Calculated properties

| Crystal | System | Functional | Remark | l = 0 component of the spin population in the atom's PAW augmentation sphere [electrons] | Spin-up minus spin-down p occupancy of the atom's PAW sphere [electrons] | l = 2 spin population in the atom's PAW augmentation sphere [electrons] |
|---|---|---|---|---|---|---|
| amorphous 4:2:3 indium-gallium-zinc oxide | In atom (neighbours O at 2.10, 2.11, 2.13, 2.24 and 2.25 Å; nearest metal Zn at 3.06 Å; 2.46 Å from the defect) at an O vacancy (charge +1; the missing O was bonded to 1 In, 1 Ga and 1 Zn; nearest metals Ga at 1.9 Å, Zn at 2.4 Å, In at 2.5 Å, Zn at 2.9 Å and In at 3.5 Å) | r²SCAN | a learned potential made the glass; it may ionize in a larger cell; this form is never the stable one in HSE06 | 0.004 | 0.002 | 0.002 |